[HISS] substitutional nitrogen impurity (N_O) in an amorphous oxide of In and Zn in the atomic ratio 1:1, at an O site originally bonded to In at 2.10 Å, In at 2.14 Å, In at 2.17 Å, In at 2.18 Å (remark: a learned potential made the glass; not checked against measurements, and a related check on crystals missed; one site in one model): reaction energy of filling the O vacancy (negative if favourable) (from ½N2, charge 0 when empty and -1 when filled, Fermi level at the conduction band minimum) = -0.10 eV, reaction energy of filling the O vacancy (negative if favourable) (from ½N2, charge +2 when empty and -1 when filled, Fermi level at the conduction band minimum) = 0.17 eV
[r2SCAN+rVV10] Pt(111)/w-Ga₀.₆₇Sc₀.₃₃N(0001)/Pt(111) capacitor in short circuit, 8 cation planes thick, ordered alloy with zigzag chains of the rarer cation, fcc Pt strained to fit the film, abrupt single-domain model, planes counted from the interface that the polarization points away from (remark: not checked against measurements): mean cation Bader charge in cation plane 1 = 1.70 e, mean cation Bader charge in cation plane 2 = 1.70 e, mean cation Bader charge in cation plane 3 = 1.70 e, mean cation Bader charge in cation plane 4 = 1.70 e, mean cation Bader charge in cation plane 5 = 1.70 e, mean cation Bader charge in cation plane 6 = 1.70 e
[B3LYP-D4/C-PCM] transition state 1 in the aqueous-phase Si–O scission of the SiO₂ model cluster SiF₃-OSiH₃ by HF, 3 further explicit waters, etchant at 1 mol/L, associative path; at this point: Si-F forms and 2 H transfers: Si-O distance (bond to the leaving group) = 1.591 Å, magnitude of the imaginary frequency = 94 cm-1, Si-F distance (forming bond) = 2.426 Å, angle between the forming bond and the bond to the leaving group = 80 degrees
[r2SCAN ΔSCF on r2SCAN+rVV10 geometries] clean Mo(110), Ru atom (bonded to 6 C, and to 4 Mo of the surface) of intact adsorbed Ru(EtCp)2, coverage 0.89 per nm² (remark: not checked against measurements; partly dissociated, with a bond stretched by over 18%; less sure for a transition metal in a compound): core-level Ru 3d5/2 binding-energy shift (relative to Ru bonded to 10 C in gaseous Ru(EtCp)2, after adding the adsorbate-free surface's work function) = -1.21 eV, initial-state part of the Ru 3d5/2 shift (relative to Ru bonded to 10 C in gaseous Ru(EtCp)2, after adding the adsorbate-free surface's work function) = 1.56 eV, final-state (screening) part of the Ru 3d5/2 shift (relative to Ru bonded to 10 C in gaseous Ru(EtCp)2, after adding the adsorbate-free surface's work function) = -2.77 eV
[RPBE] Rh (Fm3̄m), migration of the Ga_{Rh}–V_{Rh} pair, path: the lowest for long-range travel (remark: the same calculation in PBEsol missed its lab check): lowest principal value of the saddle's elastic dipole less the ground state's orientation average (positive if it expands the crystal) = 0.3 eV, middle principal value of the saddle's elastic dipole less the ground state's orientation average (positive if it expands the crystal) = 0.3 eV, highest principal value of the saddle's elastic dipole less the ground state's orientation average (positive if it expands the crystal) = 10.2 eV
[HSE06-D3(BJ)//r2SCAN+rVV10] clean β-Si₃N₄(0001), etch step HF(g) → F (on 1 Si) + H (on 1 N) (HF splitting its H-F bond, starting over Si and N), 1.50 nm² cell (remark: not checked against measurements; the surface is metastable, as it has a lower form): reaction energy (from the separated reactants to the product) = -3.67 eV, energy of the same dissociation (from the separated reactants to its lowest product found, which may be bonded otherwise than in the equation) = -4.16 eV
[r2SCAN+rVV10] Si(100)-(2×1):Cl with one Cl on each dimer atom, etch step (*Si)GeCl3 → *SiCl + GeCl2(g) (GeCl2 leaving; once the site has reacted with 2 Cl2; Ge in place of the reacting Si atom), 1.18 nm² cell (remark: includes the strain of a crowded layer): zero-point correction to the activation barrier (from an intermediate) = -0.01 eV, zero-point correction to the reaction energy (to the separated products) = -0.02 eV
[harmonic transition-state theory on r2SCAN+rVV10//rev-vdW-DF2] reaction Ta(HN(CH3)2)N* → TaN* + HN(CH3)2* on N-terminated ε-TaN(10-11) (remark: the same calculation in rev-vdW-DF2 missed its lab check on barriers): log10 of the forward rate constant in s⁻¹ (200 °C) = 4.4, log10 of the forward rate constant in s⁻¹ (300 °C) = 5.9, log10 of the forward rate constant in s⁻¹ (400 °C) = 7.0, log10 of the backward rate constant in s⁻¹ (300 °C, per site at unit coverages) = 5.0